DFT results

With PET-MAD, harmonic, on a structure that the potential relaxed and DFT didn't, we obtain for In2SbSe5 (Pm, No. 6) a lowest optical phonon at Γ (negative if imaginary) by a learned potential of 9 cm⁻¹, a highest phonon at Γ without the LO shift by a learned potential of 268 cm⁻¹, a lowest phonon among the waves that double the cell (negative if imaginary) by a learned potential of -16 cm⁻¹, a most imaginary phonon (negative, or 0 if there is none) by a learned potential of -16 cm⁻¹ and a top of the phonon spectrum by a learned potential of 268 cm⁻¹.

With r²SCAN, we obtain for GaZn2MgN3 (P6_3mc, No. 186) a computed band gap of 0.55 eV.

Calculations on ZrWO5 (P-1) with r²SCAN+rVV10 yield a formation energy of -2.92 eV/atom.

With r²SCAN+U, we obtain for CuZnV2O6 (C2/m) a formation energy of -1.77 eV/atom.

Calculations on Ca4HfAs4 (P-421c) with r²SCAN yield a magnetic moment of 0.00 μB/atom.

Calculations on AgCsF6 (Fm-3m, No. 225) with r²SCAN yield a formation energy of -1.49 eV/atom.

As measured, Fe2TiO5 (pseudobrookite, Cmcm) has a refractive index of 2.39 (at 589 nm). Calculations on Fe2TiO5 (C2/m) with HSE06, on the structure from r²SCAN+U, of the electrons alone, at long wavelengths yield a refractive index of 2.174 and a birefringence of 0.273.

With r²SCAN, we obtain for the (10-12) hexagonal GaNiMn surface a surface energy of 1.56 J/m2.

Calculations on W2Fe4O9 (Cc, No. 9) with r²SCAN+U yield a bulk modulus of 151 GPa.

With HSE, we obtain for TcTi5La4O18 (P-3, No. 147) a computed band gap of 2.42 eV.

With r²SCAN, we obtain for Tc9Ge (Amm2, No. 38) a volume of 14.2 Å³/atom.

With r²SCAN, we obtain for KMnGa3 (Pm-3m) a largest atomic moment of 1.65 μB, a magnetisation of 0.10 T, a size of the spin polarisation at Fermi level of 67 % and a lead of parallel spins over the best other order of 18 meV per magnetic atom.

With r²SCAN, we obtain for RuZrSb (F-43m, No. 216) a bulk modulus of 148 GPa.

Calculations on MnTiSc3P5 (P-6m2, No. 187) with r²SCAN+rVV10 yield a formation energy of -1.38 eV/atom.

With r²SCAN, we obtain for the (11-2) Al4W2Si surface (C2/m, No. 12) a work function of 4.29 eV.

Calculations on VAcO3 (Imma, No. 74) with r²SCAN+U yield a volume of 12.6 Å³/atom.

Calculations on Sr3Nb4O12 (Im-3) with r²SCAN+DMFT at 600 K yield a magnetic ions' share of the states at the poorer edge of the gap by DMFT, taken as 0 if there is no gap or a wide band sets it of 0.00 %.

Calculations on TaCuSr2O6 (I4/m, No. 87) with r²SCAN+U yield a formation energy of -2.69 eV/atom.

With r²SCAN, we obtain for NbLaBaO5 (P4/nmm, No. 129) a density of 5.62 g/cm³, an energy above competing phases of 137 meV/atom and a cohesive energy of 6.56 eV/atom.

With r²SCAN+rVV10, we obtain for the (001) MnLuAsTe surface (P4/nmm, No. 129) a work function of 4.10 eV.

With r²SCAN+U, we obtain for FeCuLu2O5 (P-6m2, No. 187) a volume of 13.2 Å³/atom.

With r²SCAN+rVV10, we obtain for IrRu2O7 (P2_12_12, No. 18) a largest atomic moment of 0.91 μB, a magnetisation of 0.00 T and a size of the spin polarisation at Fermi level of 0.00 %.

Calculations on CuLa2SiN4 (P-1, No. 2) (no spin) with r²SCAN yield a formation energy of -1.14 eV/atom.

With PET-MAD, harmonic, on a structure that the potential relaxed and DFT didn't, we obtain for Zr2TiN4 (Pbam) a lowest optical phonon at Γ (negative if imaginary) by a learned potential of -132 cm⁻¹, a highest phonon at Γ without the LO shift by a learned potential of 728 cm⁻¹, a lowest phonon among the waves that double the cell (negative if imaginary) by a learned potential of -154 cm⁻¹, a most imaginary phonon (negative, or 0 if there is none) by a learned potential of -154 cm⁻¹ and a top of the phonon spectrum by a learned potential of 755 cm⁻¹.

Calculations on TmSc3O6 (Pnma) with r²SCAN yield a density of 5.58 g/cm³ and an energy above competing phases of 84 meV/atom.

With r²SCAN, we obtain for SnBiBaF7 (P4mm, No. 99) a formation energy of -2.91 eV/atom.

Calculations on GeBN2Cl (P2_1, No. 4) with r²SCAN+rVV10 yield a formation energy of -0.84 eV/atom.

Calculations on RbPO3 (P1) with r²SCAN yield a density of 3.20 g/cm³, an energy above competing phases of 48 meV/atom and a cohesive energy of 4.93 eV/atom.

In the lab, ZnGa2Te4 (I-4) shows a density of 5.67 g/cm³ (defect chalcopyrite, structure type marked uncertain). With r²SCAN+rVV10, we obtain for defect chalcopyrite ZnGa2Te4 (I-4) a density of 5.64 g/cm³, an energy above competing phases of -17 meV/atom and a cohesive energy of 2.98 eV/atom.

Calculations on TlCd5O7H6F5 (Pm, No. 6) (start: HSE06) with derived from G0W0@HSE06 yield a widening of HSE06's gap by G0W0 of 1.22 eV.

Calculations on NiPd5Hg4 (P4/mmm) with r²SCAN (remark: the magnetic order is undecided) yield a magnetic moment of 0.10 μB/atom.

Calculations on MoCu5O4 (P-3, No. 147) with r²SCAN yield a formation energy of -0.83 eV/atom.